Calculations on the etch step F2(g) → F (on a further Si and a further Si) + F (on the site's own Si), with the surface's Si-Si parted (the first reaction of F2 near the Si-Si back bond of (*Ge)(*Si)SiF2; once the site has reacted with 1 F2; Ge in place of one of the site's Si neighbours) on Si(100)-(2×1), with one F on each dimer atom (1.18 nm² cell) with RPBE//r2SCAN+rVV10 (remark: not checked against measurements) yield an adsorption energy before reaction (negative if bound) of 0.17 eV and a reaction energy (from the separated reactants to the product) of -5.12 eV.
With r2SCAN+rVV10, we obtain for the etch step (*O)2SiF2 + CF4(g) → (*O)SiF3 + *OCF3 (CF4 breaking the Si-O back bond; once the site has reacted with 1 HF) on α-cristobalite SiO2(101) surface with a coverage of 4.9 F/nm² (cell area 1.63 nm²) (remark: not checked against measurements) an adsorption energy before reaction (negative if bound) of -0.26 eV, a reaction energy (from the separated reactants to the product) of 0.44 eV and a reaction energy (from the separated reactants to the product, at the best site found) of -0.12 eV.